Simulation summary

[r²SCAN ΔSCF on r²SCAN+rVV10 geometries] (0001)-oriented wurtzite-phase ZnO, surface-hydroxylated to 5.6 bridging OH groups/nm², surface O atom (bonded to H and 2 Zn; accepting an H bond from O; 0.1 Å above the adsorbate-free surface's top heavy atom; one of 2 alike) beside intact adsorbed HfCp(NMe2)3, surface concentration Γ = 0.92 nm⁻² (remark: its lab check passed, but had no case like this; the slab has an unscreened polarization field; partly dissociated, with a bond stretched by over 18%; a bond of the surface opens; less sure, as electrons probably drifted into a level that the hole pulls down): final-state component of the O 1s CLS (referenced to the substrate line) = 0.97 eV